DFT results

r2SCAN meta-GGA predicts that HfO2:Nd (Pca2₁, 6.25% cation-site substitution, 1.56% of O sites vacant for charge balance) ((001) film with εxx = εyy = -2% in the film plane, one Hf30Nd2O63 SQS supercell, homogeneous reversal via space group Pbcm, O atoms traversing the cation planes) (remark: not checked against measurements) has a switching barrier of 152.0 meV per formula unit, an energy of the reversed state relative to the start, with the dopants left in place of 4.5 meV per formula unit and a spontaneous polarization (half the charge switched along c) of 66.6 μC/cm².

DFT-LDA gives polar o-ZrO2 co-doped on the cation sublattice with Sc (3.12%) and V (3.12%) (fully relaxed, one Zr30ScVO64 SQS, uniform shift-across (SA) switching path through Pbcm, O passing through the cation planes) (remark: not checked against measurements) a switching barrier of 121.5 meV per formula unit, an energy of the reversed state relative to the start, with the dopants left in place of -0.8 meV per formula unit and a spontaneous polarization (half the charge switched along c) of 69.9 μC/cm².

HSE06 on r²SCAN+rVV10 geometries gives wurtzite GaN alloyed with Ca and Zr at 16.7% and 16.7% of the cation sites, respectively (uniform switching path through layered-hexagonal, (0001) film, ε_biax = 0%, one quasirandom Ga32Ca8Zr8N48 cell) (remark: not checked against measurements) a switching barrier of 335.5 meV per formula unit.

r2SCAN meta-GGA predicts that wurtzite GaN alloyed with Ca and Nb at 25% and 12.5% of the cation sites, respectively (zero external stress, single Ga30Ca12Nb6N48 SQS cell, lowest-lying free (unconstrained) switching path found, 48-f.u. cell) (remark: not checked against measurements) has a switching barrier of 49.6 meV per formula unit.

GGA-PBEsol predicts that wurtzite AlN alloyed with Zn and Hf at 8.33% and 8.33% of the cation sites, respectively ((0001) film, in-plane biaxial strain +3%, a single quasi-random Al40Zn4Hf4N48 configuration, best (lowest) unconstrained path found for reversing P in 48 f.u.) (remark: not checked against measurements) has a switching barrier of 65.1 meV per formula unit.

HSE06 on r²SCAN+rVV10 geometries gives HfO2:Y (Pca2₁, 6.25% cation-site substitution, 1.56% of O sites vacant for charge balance) (biaxially strained (-1%) (001) film, single Hf30Y2O63 SQS, coherent polarization reversal by exchange of the polar and nonpolar spacer layers) (remark: not checked against measurements) a switching barrier of 62.8 meV per formula unit.

GGA-PBEsol gives wurtzite AlN containing 8.33 at.% yttrium relative to total cations ((0001) film, in-plane biaxial strain -3%, a single quasi-random Al44Y4N48 configuration, best (lowest) unconstrained path found for reversing P in 48 f.u.) (remark: not checked against measurements) a switching barrier of 76.2 meV per formula unit.

r²SCAN+rVV10 gives ZrO2:Zn (Pca2₁, 3.12% cation-site substitution, 1.56% of O sites vacant for charge balance) (biaxially strained (+2%) (111) film, single Zr31ZnO63 SQS, coherent polarization reversal by exchange of the polar and nonpolar spacer layers) (remark: not checked against measurements) a switching barrier of 25.8 meV per formula unit, an energy of the reversed state relative to the start, with the dopants left in place of 11.8 meV per formula unit, a spontaneous polarization (half the charge switched along c) of 43.4 μC/cm² and a spontaneous polarization (normal to the film) of 24.7 μC/cm².

r2SCAN meta-GGA gives polar orthorhombic (Pca21) HfO2 with Ba on 3.12% of the cation sites and Nb on 6.25% of the cation sites (stress-free, one quasi-random Hf29Nb2BaO64 cell, uniform polarization reversal with the polar and spacer layers swapping roles) (remark: not checked against measurements; another path to the same state is lower) a switching barrier of 45.9 meV per formula unit.

HSE06 on r²SCAN+rVV10 geometries predicts that the polar orthorhombic Pca21 phase of ZrO2 codoped with nitrogen on 3.12% and chlorine on 3.12% of the anion sites (unstressed, Zr32O60N2Cl2 simulation cell, uniform polarization switching through a tetragonal intermediate structure) (remark: not checked against measurements) has a switching barrier of 74.4 meV per formula unit.

r2SCAN meta-GGA predicts that polar o-Hf0.5Zr0.5O2 co-doped on the cation sublattice with Ba (6.25%) and Ta (12.5%) (zero external stress, single Hf13Zr13Ta4Ba2O64 SQS cell, lowest-lying free (unconstrained) switching path found, 32-f.u. cell) (remark: not checked against measurements; the saddle is unconfirmed) has a switching barrier of 6.5 meV per formula unit.

r2SCAN meta-GGA gives Hf0.5Zr0.5O2:Gd (Pca2₁, 12.5% cation-site substitution, 3.12% of O sites vacant for charge balance) ((111) film with εxx = εyy = +2% in the film plane, one Hf14Zr14Gd4O62 SQS supercell, homogeneous reversal via space group Pbcm, O atoms traversing the cation planes) (remark: not checked against measurements; the polar phase is strongly distorted) a switching barrier of 188.2 meV per formula unit, an energy of the reversed state relative to the start, with the dopants left in place of 22.7 meV per formula unit and a spontaneous polarization (half the charge switched along c) of 74.5 μC/cm².

HSE06 on r²SCAN+rVV10 geometries gives wurtzite ZnO alloyed with Na and Al at 25% and 25% of the cation sites, respectively (zero external stress, single Zn24Na12Al12O48 SQS cell, lowest-lying free (unconstrained) switching path found, 48-f.u. cell) (remark: not checked against measurements) a switching barrier of 16.8 meV per formula unit.

r²SCAN+rVV10 predicts that polar o-ZrO2 co-doped on the cation sublattice with Sr (3.12%) and Nb (6.25%) (fully relaxed, one Zr29Nb2SrO64 SQS, uniform switching through the tetragonal P4_2/nmc structure) (remark: not checked against measurements) has a switching barrier of 35.8 meV per formula unit, an energy of the reversed state relative to the start, with the dopants left in place of -5.2 meV per formula unit and a spontaneous polarization (half the charge switched along c) of 53.6 μC/cm².

r2SCAN meta-GGA gives wurtzite GaN alloyed with Ca and Nb at 8.33% and 4.17% of the cation sites, respectively (zero external stress, single Ga42Ca4Nb2N48 SQS cell, lowest-lying free (unconstrained) switching path found, 48-f.u. cell) (remark: not checked against measurements) a switching barrier of 91.8 meV per formula unit.

r2SCAN meta-GGA predicts that Hf0.5Zr0.5O2:Ba (Pca2₁, 3.12% cation-site substitution, 1.56% of O sites vacant for charge balance) ((111) film with εxx = εyy = -1% in the film plane, one Zr16Hf15BaO63 SQS supercell, homogeneous reversal via space group Pbcm, O atoms traversing the cation planes) (remark: not checked against measurements) has a switching barrier of 147.7 meV per formula unit, an energy of the reversed state relative to the start, with the dopants left in place of -1.3 meV per formula unit and a spontaneous polarization (half the charge switched along c) of 64.2 μC/cm².

GGA-PBEsol predicts that wurtzite AlN alloyed with Ca and Ge at 16.7% and 16.7% of the cation sites, respectively (zero external stress, single Al32Ca8Ge8N48 SQS cell, lowest-lying free (unconstrained) switching path found, 48-f.u. cell) (remark: not checked against measurements) has a switching barrier of 58.4 meV per formula unit.

HSE06 on r²SCAN+rVV10 geometries predicts that wurtzite GaN alloyed with Zn and Ge at 4.17% and 4.17% of the cation sites, respectively (zero external stress, single Ga44Zn2Ge2N48 SQS cell, lowest-lying free (unconstrained) switching path found, 48-f.u. cell) (remark: not checked against measurements) has a switching barrier of 111.9 meV per formula unit.

GGA-PBEsol gives wurtzite AlN alloyed with Zn and W at 12.5% and 4.17% of the cation sites, respectively (zero external stress, single Al40Zn6W2N48 SQS cell, concerted ferroelectric switching via layered hexagonal geometry) (remark: not checked against measurements) a switching barrier of 158.8 meV per formula unit, an energy of the reversed state relative to the start, with the dopants left in place of 3.4 meV per formula unit and a spontaneous polarization (half the charge switched along c) of 130.3 μC/cm².

r2SCAN meta-GGA gives wurtzite GaN alloyed with Ca and Hf at 8.33% and 8.33% of the cation sites, respectively (uniform switching path through layered-hexagonal, (0001) film, ε_biax = 0%, one quasirandom Ga40Ca4Hf4N48 cell) (remark: not checked against measurements) a switching barrier of 437.3 meV per formula unit, an energy of the reversed state relative to the start, with the dopants left in place of 13.3 meV per formula unit and a spontaneous polarization (half the charge switched along c) of 123.2 μC/cm².

GGA-PBEsol gives polar o-HfO2 co-doped on the cation sublattice with Ba (3.12%) and W (3.12%) (fully relaxed, one Hf30BaWO64 SQS, uniform shift-across (SA) switching path through Pbcm, O passing through the cation planes) (remark: not checked against measurements) a switching barrier of 149.6 meV per formula unit, an energy of the reversed state relative to the start, with the dopants left in place of 1.0 meV per formula unit and a spontaneous polarization (half the charge switched along c) of 68.0 μC/cm².

r2SCAN meta-GGA predicts that polar orthorhombic (Pca21) ZrO2 with Be on 3.12% of the cation sites and compensating vacancies on 1.56% of the O sites ((001) film at +2% biaxial strain, one quasi-random Zr31BeO63 cell, uniform polarization reversal with the polar and spacer layers swapping roles) (remark: not checked against measurements) has a switching barrier of 14.3 meV per formula unit, an energy of the reversed state relative to the start, with the dopants left in place of 4.9 meV per formula unit and a spontaneous polarization (half the charge switched along c) of 35.1 μC/cm².

HSE06 on r²SCAN+rVV10 geometries predicts that polar HfO2 (Pca2_1, No. 29) with 12.5% La occupancy of the cation positions, the dopants grouped on adjoining sites and 3.12% of the O positions left empty to compensate (mechanically free Hf28La4O62 cell, single-domain switching by way of Pbcm, oxygen traversing the cation layers) (remark: not checked against measurements; the polar phase is strongly distorted) has a switching barrier of 255.1 meV per formula unit.

r2SCAN meta-GGA gives wurtzite GaN containing 8.33 at.% indium relative to total cations (uniform switching path through layered-hexagonal, (0001) film, ε_biax = -2%, one quasirandom Ga44In4N48 cell) (remark: not checked against measurements) a switching barrier of 642.6 meV per formula unit, an energy of the reversed state relative to the start, with the dopants left in place of 0.0 meV per formula unit and a spontaneous polarization (half the charge switched along c) of 139.0 μC/cm².